First-principles data

With r²SCAN, we obtain for the (40-41) surface of Sc(OH)3 (space group R-3) an E_surf of 0.95 J/m^2.
Calculations on tetragonal WSi2(101) with r²SCAN yield an E_surf of 2.27 J/m^2.
Calculations on the (001) surface of Ba3Ag3Zn (space group Cmcm) with r²SCAN yield an E_surf of 0.44 J/m^2.
With r²SCAN+rVV10, we obtain for chalcopyrite CuAlS2(102) an E_surf of 0.86 J/m^2.